Simulation summary

Task: estimate the rev-vdW-DF2 result for CuAu5Mg4 [P4/mmm].
Answer: density of states within about 0.4 eV of the Fermi level 0.265 states/eV per atom